First-principles data

When LaPdSn₃ [Cmmm, No. 65] is calculated with r2SCAN, the cell volume per atom is 26.0 A^3/atom.
When AlB₂W₂ [Cmmm, No. 65] (spin-orbit: if heavy) is calculated with the Boltzmann equation for a metal (on r2SCAN's electron-phonon coupling, with PBEsol's spin-orbit correction), the intrinsic (phonon-limited) resistivity ρe-ph at T = 300 K (r²SCAN plus SOC correction, if any) is 14.52 μΩ cm, the ρph(300 K) along the best-conducting direction (r2SCAN, SOC-corrected where applicable) is 7.21 μΩ cm, the ρ_max/ρ_min over directions (r2SCAN, SOC-corrected where applicable) is 5.94, the electron mean free path λ at 300 K (r2SCAN, with any SOC correction) is 8.9 nm, the electron momentum relaxation time at 300 K (Drude model) is 13.5 fs and the r2SCAN square-wire resistivity ρ (w = 8 nm, T = 300 K, any SOC correction included) is 12.6 μΩ cm.
When I₆Mg₂V [C2/m, No. 12] is calculated with r2SCAN+U+rVV10 (remark: the magnetic order is undecided), the maximum magnetic moment on an individual atom is 2.70 μB, the saturation magnetization is 0.11 T and the lowest energy among non-FM spin configurations, referenced to FM is 0.0 meV per magnetic atom.
When monazite-type CaSeO4 [P21/c] is calculated with r2SCAN, the shear modulus G is 34 GPa and the modulus of elasticity is 87 GPa.
When CaGa9ZrO15(BO3) [P63/m] is calculated with r2SCAN, the cell volume per atom is 10.3 A^3/atom.
We ran r2SCAN's bands fitted to HSE06's (with spin-orbit coupling) on cinnabar CdTe [P3221] and found that its HSE06+SOC band gap of the bands used (negative for band overlap) is 0.97 eV.
When ordered Hf₀.₅Ti₀.₅C [R-3m, No. 166] is calculated with r2SCAN+rVV10, the mass density is 9.22 g/cm3, the signed distance to the hull of all other phases (positive above) is 46 meV per atom, the energy of cohesion is 7.78 eV atom⁻¹ and the electronic density of states at the Fermi level N(EF) is 0.12 per eV per atom.
We ran r2SCAN+U on Cu₃O₈Ta₂ [P-1, No. 2] and found that its K0 is 129 GPa.
We ran r2SCAN on hexagonal close-packed Zr (spin-orbit: if heavy) and found that its r2SCAN square-wire resistivity ρ (w = 8 nm, T = 300 K, any SOC correction included) is 53.7 μΩ cm.
When BaRh2Si2 [P21/c] is calculated with r2SCAN, the shear modulus G is 44 GPa and the modulus of elasticity is 116 GPa.
When FeGaMgO₄ [P4₁22, No. 91] (temperature: 300) is calculated with Boltzmann equation in r2SCAN+U (remark: without scattering by spins), the isotropically averaged lattice contribution to the thermal conductivity at 300 K (DFT+U, r2SCAN functional) is 28.09 W/(m·K), the lattice thermal conductivity along the least conductive direction at 300 K (BTE, r2SCAN+U) is 27.84 W/(m·K) and the κL,max/κL,min at 300 K from the r²SCAN+U phonon BTE is 1.03.
We ran r2SCAN on Fe4Zn9 [I-43m] and found that its calculated band gap is 0.00 eV.
When Ba₂O₈Pb₃ [C2/m, No. 12] is calculated with PBEsol, with the gap widened to HSE06's, the high-frequency dielectric constant with the band gap corrected to the HSE06 value is 4.0 and the static relative permittivity εr with the bandgap opened to match HSE06 is 12.3.
We ran r2SCAN on the (1 0 3) surface of Ge₂LaMn₂ [I4/mmm, No. 139] and found that its WF is 3.64 eV.
We ran HSE06 on YSc3O6 [P21/m] and found that its calculated smallest direct band-gap energy Eg,dir is 4.26 eV and its calculated band-gap energy (incl. SOC) is 4.26 eV.
When GeS [Cmc2₁, No. 36] is calculated with r2SCAN+rVV10, the integrated molar absorption coefficient of the strongest IR line is 378 km/mol per formula unit, the ΣI_IR/V (all modes) is 22.31 km/mol per Å³, the ratio of strongest-line to total infrared intensity (I_max/I_tot) is 40 % and the maximum zone-center phonon frequency without the nonanalytic correction is 312 1/cm.